Q: What does r2SCAN meta-GGA give for Hf2Ni2AlSb in I-42d?
A: The heat of formation is -0.71 eV per atom.